DFT results

According to LC-ωPBE-D3(BJ)/SMD//B3LYP-D4, the scission by HF(aq) with H₃PO₄(aq) of the Si–N bond in the Si(NH₂)₂(OH)-NHSiH₃ cluster model of SiN_x (3 more waters included explicitly, 1 mol dm⁻³ etchant with its components already associated, proceeds associatively) (remark: this method missed its lab check) has a ΔGPC relative to isolated reactants (T = 25 °C) of -123.1 kJ mol⁻¹.

According to r2SCAN-D4//ωB97X-D3(BJ), dissociative electron attachment to gas-phase TaH₂F₂ yielding F⁻ and TaH₂F (remark: not checked against measurements) has a thermochemical threshold at 0 K of 3.42 eV.

At the ωB97M-V//ωB97X-D3(BJ) level, the gas-phase reaction MoO₂H₂⁻ → MoO₂H + H⁻ (remark: not checked against measurements) shows a dissociation energy at 0 K of 4.67 eV.

At the r2SCAN level, wurtzite GaN with Er on 25% of the cation sites (stress-free, one quasi-random Ga36Er12N48 cell) (remark: not checked against measurements) shows a kt2 (electromechanical coupling) of 7.1 %.

According to r2SCAN-D4//ωB97X-D3(BJ), the Rh(CO)₂(NO)⁻ + CO⁺ ion-pair channel of gas-phase Rh(CO)₃(NO) under electron impact (remark: not checked against measurements; the double hybrid and the other functionals disagree) has a thermochemical threshold at 0 K of 12.94 eV.

According to r2SCAN on r2SCAN+rVV10 geometries, a free-standing (100) slab of polar orthorhombic (Pca21) Hf₀.₅Zr₀.₅O₂ with 6 cation layers (polar axis c, Hf and Zr in alternate planes, 1×2 cell, bare, doped with 2 Gd for Hf and 1 O vacancy per 51 Å² cell, dopants in the outermost cation layer at the face with the lower vacuum level before doping) (remark: not checked against measurements; the doped film is only metastable) has a solution energy relative to bixbyite Gd₂O₃ and monoclinic HfO₂ of 0.115 eV per Gd and a doping-induced change in the work function difference between faces (initially higher vacuum-level face minus initially lower) of 1.33 eV.

At the PBE0-D3(BJ) level, gaseous GaH2(SiMe3) shows an electric dipole moment of 1.34 D, an ε_HOMO of -6.84 eV, a calculated ε_LUMO − ε_HOMO of 5.02 eV, a zero-point energy (ZPE) of 325.2 kJ mol⁻¹, a standard entropy S° at 298 K of 415 J/(mol K) and a harmonic vibrational frequency of the most intense IR band of 1921 1/cm.

At the r2SCAN + a Boltzmann size-effect model level, cubic GaLi₂Rh (No. 216) ((001)-oriented single crystal, current direction [110], completely diffuse boundary scattering at the surfaces) (remark: not checked against measurements; its bulk resistivity comes from a calculation that missed its lab check) shows a ρ(295 K) of a square wire, w = h = 5 nm of 25.4 μΩ-cm, a ρ(295 K) of a square wire, w = h = 10 nm of 16.8 μΩ-cm and a ρ(295 K) of a square wire, w = h = 20 nm of 12.3 μΩ-cm.

At the r2SCAN level, a Zn atom (neighbours O at 1.85, 1.98 and 2.03 Å; H at 1.69 Å; nearest metal Zn at 2.83 Å; 1.69 Å from the defect) at an O vacancy holding two H (charge +2; as one H on metal and a hydroxyl; the missing O was bonded to 2 In and 2 Zn; nearest metals Zn at 2.0 Å, In at 2.1 Å, In at 2.6 Å, Zn at 3.0 Å and Zn at 3.0 Å) in amorphous In-Zn-O with In:Zn = 1:2 (remark: not checked against measurements; a learned potential made the glass; without the cell's charged background, about 0.2 eV higher per unit of positive charge; with the core hole its sign may differ) shows an initial-state Zn 1s core-level binding energy shift relative to the Zn average in the defect-free film of 0.84 eV and a ΔEB(Zn 1s, initial state) with respect to the same site in the defect-free cell of 0.54 eV.

At the scalar-relativistic CCSD(T) level, the Na–Se pair (neutral atoms, isolated) (lowest-lying state found, classical elastic scattering, repulsive part of the interaction, vs. relative kinetic energy) (remark: not checked against measurements) shows a σm at 100 eV of 2.96 Å², a σm at 300 eV of 1.74 Å², a σm at 1000 eV of 0.859 Å² and a σm at 3000 eV of 0.390 Å².

At the RPBE//r2SCAN+rVV10 level, the etch step F2(g) → F (on a further Si and a further Si) + F (on a further Si), with the surface's Si-Si parted (the first reaction of F2 near the Si-Si back bond of (*Si)SiF3; once the site has reacted with 2 F2; Ge in place of one of the site's Si neighbours) on Si(100) 2×1 with both atoms of every dimer bearing one F (1.18 nm² slab cell) (remark: r2SCAN+rVV10 missed its lab check on barriers; a ligand bridges two atoms, which the equation doesn't show; another bond may react more easily; the saddle may be that of another motion) shows a reverse barrier of 5.03 eV.

At the ωB97M(2) with measured sublimation enthalpies and rev-vdW-DF2's formation energy of the solid level, the reaction NbCl5(g) + 2 SiCl4(g) + 13/2 H2(g) → NbSi2(s) + 13 HCl(g) (remark: the same calculation in ωB97M-V missed its lab check) shows a reaction enthalpy at 298 K of 6.80 eV.

At the HISS + transition-state theory with r2SCAN prefactors level, an O vacancy occupied by two H in amorphous Ga₂O₃ (mean across sites) (remark: a learned potential made the glass; not checked against measurements) shows a log10(Γ/s⁻¹) of the minimum-barrier 2 H(metal) → H₂ transition, q = 0, T = 100 °C of -8.0, a log10(Γ/s⁻¹) of the minimum-barrier 2 H(metal) → H₂ transition, q = 0, T = 250 °C of -2.0 and a log10(Γ/s⁻¹) of the minimum-barrier 2 H(metal) → H₂ transition, q = 0, T = 400 °C of 1.4.

According to harmonic transition-state theory on RPBE//rev-vdW-DF2, the Langmuir–Hinshelwood step TiH(CH₃)Cl₂* + H* → Ti(CH₃)Cl₂* + H₂* on the Al-terminated (110) face of γ-TiAl (remark: may include the slab's own magnetism; the saddle is only one stage's, and another may be higher; DFT didn't follow the whole path) has a common logarithm of the rate constant of the back reaction in s⁻¹ per site, at 300 °C and unit coverages of 4.4.

According to HISS, B on Ga's site next to a vacancy of Ga in wurtzite GaN (P63mc) (net spin 3 μB at charge 0 and 2 μB at charge -1, in a metastable form at charge -1) (remark: the spin is unsure; this method missed its lab check) has an E(-/0) - E_VBM of 1.88 eV and an E_CBM - E(-/0) of 2.18 eV.

At the r2SCAN+rVV10 level, SO₂Cl₂ adsorbed on the clean Cu(111) surface (coverage 1.14 per nm², reacted: split into SO2 (on Cu) and 2 × Cl (on Cu), 2 S-Cl bonds opened) (remark: this method missed its lab check) shows a reaction energy for chemisorption from the gas, with reaction at the surface (negative = exothermic) of -4.43 eV.

According to HSE06, a nitrogen-on-silicon antisite in β-N₄Si₃ (lowest formation energy configuration for each q) (remark: the supercell may bias an open shell's anisotropy; not checked against measurements) has a minimum principal component of the elastic dipole tensor for q = 0 (positive = expansive) of -17.1 eV, a middle principal value of the elastic dipole tensor Pij at q = 0 (positive = expands the crystal) of -12.7 eV and a largest principal value of the elastic dipole tensor in charge state 0 (positive for lattice expansion) of 2.6 eV.

At the CCSD(T)//ωB97X-D3(BJ) level, gas-phase negative ion formation via e⁻ + CClBrI → CBrI⁻ + Cl (remark: not checked against measurements) shows a thermochemical threshold at 0 K of 0.86 eV.

According to r2SCAN+rVV10, polar orthorhombic (Pca21) ZrO₂ with Sc on 3.12% of the cation sites and F on 1.56% of the anion sites (zero external stress, one Zr₃₁ScO₆₃F SQS supercell, one domain, index 1 for the long axis and 3 for the polar axis, pointing along P relative to fluorite) (remark: not checked against measurements) has an elastic tensor component C11 of 375 GPa, an elastic tensor component C22 of 384 GPa, an elastic tensor component C33 of 374 GPa, an elastic tensor component C23 of 126 GPa, an elastic tensor component C13 of 109 GPa and an elastic tensor component C12 of 146 GPa.

At the HSE06 on r2SCAN geometries level, a Ga atom (bonded to 5 O at 1.88 to 2.03 Å) in low-density a-InGaZnO₄ model with ρ = 4.75 g·cm⁻³ (undefected host, quenched structure no. 3) (remark: such values missed their lab check; a learned potential made the glass) shows a ⁷¹Ga quadrupole coupling C_Q (eQV_zz/h) of -14.9 MHz.

At the ωB97M-V/SMD//B3LYP-D4 level, the aqueous cleavage of the Si-O bond of Si(NH2)(OH)2-OSiH3 (a cluster model of silicon oxynitride) by H3PO4 (3 further explicit waters, etchant at 1 mol/L, associative path) (remark: this method missed its lab check; no saddle was found, so a constrained structure stands in for it) shows a Gibbs free energy of the first transition state (Si-O bond formation) relative to the separated reactants at 25 °C of 7.6 kJ mol⁻¹.

At the HSE06 level, an O vacancy filled by one H in amorphous In-Ga-Zn oxide, In:Ga:Zn atomic ratio 2:1:1 (mean over 5 sites with 3 In and 1 Zn nearby) (remark: a learned potential made the glass; not checked against measurements; leaves out levels buried in the valence band; some of its traps are shallow in r2SCAN, and may ionise in a larger cell) shows a position of the filled Kohn-Sham defect state relative to the CBM, q = -1 of -0.53 eV.

At the r2SCAN+rVV10 level, the etch step (*O)TiF3 + HF(g) → *OH + TiF4(g) (HF breaking the last Ti-O back bond; once the site has reacted with 2 HF; Ti in place of the reacting Si atom; the site also has a dative bond to *OH) on hydroxylated (101) face of α-cristobalite (SiO₂) bearing 4.9 Q³ silanols per nm² (A_cell = 1.63 nm²) (remark: not checked against measurements; a better way to the gas may need less) shows a desorption energy E_des of the volatile product of 0.68 eV.

At the r2SCAN+rVV10 level, the reaction Ru(EtCp)* + H2 → RuH* + EtCpH on a-Ta₂O₅ (4.7 OH/nm²) after the reaction O-H* + Ru(EtCp)2 → O-Ru(EtCp)* + EtCpH (in-plane cell area 1.27 nm²) (remark: not checked against measurements; one patch of a glass that a learned potential made; the slab has a lower form) shows an annealed-surface reaction energy, separated reactants to separated products of 4.07 eV.